Task: estimate the r²SCAN+rVV10 result for a parallel bilayer of WSe2 with its upper layer shifted 5/12 of the cell's long diagonal from AbA AbA stacking (at +1% biaxial strain, sites lettered from the bottom, anions in capitals, AbA BcB is at 1/3) (remark: not checked against measurements).
Answer: energy measured from that of the AbA BcB registry 8.62 meV per unit cell, d_int (distance between the layers' facing atomic planes) 3.322 angstrom and electrostatic potential of the top vacuum region relative to the bottom one -32.9 mV